First-principles data

Compound	Symmetry	Theory	Result	expt.
C14 Ti2Ni3Si	-	DFT (r2SCAN)	bulk modulus 197 GPa	-
B2 PdBe	Pm-3m	DFT-PBE	density 8.47 g/cm³; energy above competing phases -139 meV/atom; cohesive energy 4.30 eV/atom; states at Fermi level 0.49 per eV per atom	density = 8.54 g/cm³ (X-ray density)